Q: What does DFT-r2SCAN give for Ag<sub>5</sub>(AsO<sub>4</sub>)Se in P4/nmm?
A: The nearest neighbours (As–O) is 1.70 Å, the nearest neighbours (Ag–O) is 2.36 Å and the nearest neighbours (Ag–Se) is 2.57 Å.

Q: What does DFT-HSE06 give for C<sub>16</sub>H<sub>28</sub>N<sub>2</sub>O<sub>5</sub>S in P1?
A: The calculated least direct gap is 6.21 eV and the calculated band gap with spin-orbit coupling is 6.21 eV.

Task: estimate the DFT-r2SCAN result for Sc<sub>2</sub>Cr<sub>4</sub>Al<sub>3</sub>C<sub>3</sub> in C2/c.
Answer: states at the Fermi level 0.30 per eV per atom

Q: What does DFT-r2SCAN give for Ti<sub>2</sub>TaZn in P4/mmm?
A: The nearest neighbours (Ta–Ta) is 2.79 Å, the nearest neighbours (Ti–Ti) is 2.79 Å and the nearest neighbours (Zn–Zn) is 2.79 Å.

Task: estimate the DFT-r2SCAN result for Ce4Sn3Si in Pm.
Answer: magnetic moment 0.00 μB/atom

Q: What does DFT-HSE06 give for SrYb<sub>2</sub>O<sub>4</sub> in Pnma?
A: The calculated least direct gap is 4.59 eV.

Task: estimate the r2SCAN+rVV10 shifted to the HSE06 gap result for CdSe in Pm-3n.
Answer: refractive index at long wavelengths 2.27, electronic permittivity 5.14, refractive index at 589 nm 2.48, onset of direct absorption at 1 per μm 1.69 eV, calculated onset above band gap 0.02 eV and onset of direct absorption at 10 per μm 2.94 eV
In experiments on CdSe (P63mc), the refractive index is 2.56 (low-intensity index) and the electronic permittivity is 6.4.

Q: What does r2SCAN+rVV10 give for In<sub>2</sub>Ta<sub>3</sub>Cl<sub>9</sub> in C2/m?
A: The field gradient Vzz (In) is 4.17 ×10²¹ V/m², the field gradient's asymmetry (In) is 0.65, the quadrupole coupling size (In) is 77.8 MHz and the highest NQR line (In) is 12.5 MHz.

Task: estimate the DFT-r2SCAN result for inverse Heusler Fe<sub>2</sub>NiSi.
Answer: shear modulus 94.2 GPa, Young's modulus 246 GPa, Poisson ratio 0.31, density 7.41 g/cm³, hydrostatic bulk modulus 211 GPa and universal anisotropy index 1.4

Q: What does DFT-r2SCAN give for TiNiPdCu in I-4m2?
A: The electrons per atom (filled shells, Cu 3d) is 9.7 and the band centre from the Fermi level (filled shells, Cu 3d) is -3.20 eV.

Q: What does DFT-r2SCAN give for Sm3AgSiS7 in P63?
A: The bulk over shear modulus is 1.96, the longitudinal sound speed is 4.86 km/s, the transverse sound speed is 2.68 km/s, the mean sound speed is 2.98 km/s, the Debye temperature is 319 K and the minimum lattice thermal conductivity is 0.74 W/(m K).

Task: estimate the DFT-r2SCAN result for NdGeSi in Imma.
Answer: unscreened plasma energy of free electrons 5.11 eV, least unscreened plasma energy over polarisations 4.01 eV, lowest plasmon 14.72 eV, plasmonic quality −ε1/ε2 at 633 nm 0.36, sunlight absorbed by an opaque piece 36 % and daylight through a 10 nm film 24 %

Task: estimate the r2SCAN+U+rVV10 result for RbAgCo<sub>2</sub>Cl<sub>6</sub> in C2/c.
Answer: magnetic moment 0.00 μB/atom

Q: What does DFT-r2SCAN give for Mg<sub>6</sub>PdAg<sub>2</sub> in P-3m1?
A: The plasma frequency is 7.25 eV, the rms Fermi velocity is 11.4 ×10⁵ m/s, the resistivity times mean free path is 10.9 ×10⁻¹⁶ Ω m², the lowest plasma frequency is 6.88 eV, the highest plasma frequency is 7.42 eV and the resistivity times mean free path along best axis is 10.5 ×10⁻¹⁶ Ω m².

Task: estimate the DFT-r2SCAN result for La<sub>2</sub>RhPd<sub>4</sub>Sb<sub>3</sub> in P-4m2.
Answer: field gradient Vzz (La) 2.68 ×10²¹ V/m², field gradient's asymmetry (La) 0.37, quadrupole coupling size (La) 13.4 MHz, highest NQR line (La) 2.82 MHz, field gradient Vzz (Rh) 2.01 ×10²¹ V/m² and field gradient's asymmetry (Rh) 0.00

Q: What does DFT-HSE06 give for CaMgTaN<sub>3</sub> in P2<sub>1</sub>/m?
A: The calculated band gap is 1.89 eV.

Task: estimate the r2SCAN+rVV10 result for Na<sub>2</sub>LaAcSe<sub>4</sub> in P2/m.
Answer: electron effective mass 0.63 m_e

Task: estimate the DFT-r2SCAN result for MgHf2Zn2 in P4/mbm.
Answer: unscreened plasma energy of free electrons 2.96 eV, least unscreened plasma energy over polarisations 2.87 eV, lowest plasmon 14.90 eV, plasmonic quality −ε1/ε2 at 633 nm 0.16, sunlight absorbed by an opaque piece 42 % and daylight through a 10 nm film 23 %

Q: What does DFT-r2SCAN give for U<sub>2</sub>ReSi<sub>3</sub> in P6<sub>3</sub>/mmc?
A: The interband ε2 (0.5 eV) is 54, the interband ε2 (0.75 eV) is 43, the interband ε2 (1 eV) is 40, the interband ε2 (1.25 eV) is 37, the interband ε2 (1.5 eV) is 42 and the interband ε2 (2 eV) is 24.

Task: estimate the DFT-r2SCAN result for Sr<sub>2</sub>RhPdH<sub>6</sub> in I4/mmm.
Answer: states at the Fermi level per eV per atom of its element (Sr 4d) 0.21, states at the Fermi level per eV per atom of its element (Rh 4d) 0.40, states at the Fermi level per eV per atom of its element (Pd 4d) 0.14 and states at the Fermi level per eV per atom of its element (H 1s) 0.036

Task: estimate the DFT-HSE06 result for AgCu<sub>2</sub>PdCl<sub>8</sub> in P2/m.
Answer: calculated band gap 1.00 eV

Task: estimate the DFT-r2SCAN result for CrMnNi4Sn2 in R-3m.
Answer: quadrupole coupling size (Mn) 1.13 MHz, highest NQR line (Mn) 0.338 MHz, field gradient Vzz (Sn) 0.15 ×10²¹ V/m² and field gradient's asymmetry (Sn) 0.00

Q: What does r2SCAN+rVV10 give for Sb<sub>3</sub>As in R-3m?
A: The plasma frequency is 7.94 eV, the rms Fermi velocity is 12.2 ×10⁵ m/s, the resistivity times mean free path is 10.3 ×10⁻¹⁶ Ω m², the lowest plasma frequency is 7.84 eV, the highest plasma frequency is 7.99 eV and the resistivity times mean free path along best axis is 10.2 ×10⁻¹⁶ Ω m².

Q: What does DFT-r2SCAN give for BiGaCr<sub>2</sub>S<sub>6</sub> in P2<sub>1</sub>/m?
A: The Neel temperature is 98 K, the mean field temperature is 199 K, the Curie Weiss temperature is 166 K, the magnon bandwidth is 59 meV, the fastest magnon speed is 2.1 km/s and the slowest magnon speed is 0.90 km/s.

Q: What does DFT-r2SCAN give for CoRu<sub>3</sub> in Pmmn?
A: The states at the Fermi level per eV per atom of its element (Co 3d) is 0.87 and the states at the Fermi level per eV per atom of its element (Ru 4d) is 0.85.

Task: estimate the DFT-r2SCAN result for Li<sub>3</sub>As in P6<sub>3</sub>/mmc.
Answer: field gradient Vzz (As) 2.72 ×10²¹ V/m², field gradient's asymmetry (As) 0.00, quadrupole coupling size (As) 20.5 MHz and highest NQR line (As) 10.2 MHz

Task: estimate the r2SCAN+rVV10 shifted to the HSE06 gap result for Cs<sub>8</sub>Au<sub>3</sub>I<sub>4</sub> in C2/m.
Answer: calculated onset above band gap 0.31 eV, onset of direct absorption at 10 per μm 3.64 eV, direct absorption at 589 nm 1.4 per μm and efficiency of an ideal solar cell 0.5 μm thick by direct absorption 1.0 %

Task: estimate the DFT-r2SCAN result for LaY3Pt8 in P3m1.
Answer: permittivity at 633 nm (ε1) 3.1 and permittivity at 633 nm (ε2) 22

Task: estimate the DFT-r2SCAN result for Co<sub>6</sub>Ga<sub>5</sub> in C2/m.
Answer: volume 12.5 Å³/atom

Q: What does DFT-r2SCAN give for NaAcCr2O8 in I-4m2?
A: The volume is 15.4 Å³/atom.

Task: estimate the r2SCAN+rVV10 result for Ho2Te3 in Fddd.
Answer: hole mass (along b) 0.46 m_e, hole mass (along a) 0.46 m_e and hole mass (along c) 0.48 m_e

Q: What does r2SCAN+U give for NiFe(BO<sub>3</sub>)<sub>2</sub> in R-3?
A: The mean Bader charge (Ni) is 1.48 e, the mean Bader charge (Fe) is 2.03 e, the mean Bader charge (B) is 2.42 e and the mean Bader charge (O) is -1.39 e.